Simulation summary

[r2SCAN+rVV10] bare Ru(0001), reaction RuCpEt(CO)2 → Ru(C5H5)Et(CO)* + CO* (RuCpEt(CO)2 = dicarbonyl(cyclopentadienyl)(ethyl)ruthenium) at a full inhibitor layer of aniline (bound by aniline → C6H6N* + ½ H2; 1.9 per nm²), 1.57 nm² cell (remark: not checked against measurements; the inhibitors move aside, over an unknown barrier): energy of the transition state with respect to the separated reactants = -1.90 eV, ΔE‡ (from the adsorbed state) = 0.04 eV, ΔETS, inhibited minus uninhibited surface, each at its best site = 1.27 eV, energy of the adsorbed products relative to the separated reactants = -2.18 eV
[r2SCAN+rVV10] amorphous SiO2 with 4.1 OH per 100 Å² of surface, reaction [C5H8O2]H* + RuO4 → [C5H8O2]ORuO2(OH)* at a full inhibitor layer of pivalic acid (bound by tBuCOOH + OH* → C5H9O2* + H2O; 2.8 per nm²), less one molecule per cell,, simulation cell cross-section 1.45 nm² (remark: not checked against measurements; one patch of a glass that a learned potential made; the slab has a lower form): energy of the transition state with respect to the separated reactants = 0.82 eV, ΔE‡ (from the adsorbed state) = 1.38 eV, energy of the adsorbed products relative to the separated reactants = -1.40 eV